{"compound": "Pd", "space_group": "Fm-3m", "system": "F–vacancy complex, equilibrated vacancies, P_HF = P_H2 = 1 bar, provided no compound phase forms", "method": "r²SCAN+rVV10 on rescaled r²SCAN geometries", "remark": "not checked against measurements; run without spin, though r2SCAN would give the crystal moments", "log₁₀ c_eq (dissolved F atoms per host atom, T = 100 °C)": -37.5, "log₁₀ c_eq (dissolved F atoms per host atom, T = 400 °C)": -21.8, "log₁₀ c_eq (dissolved F atoms per host atom, T = 800 °C)": -14.4}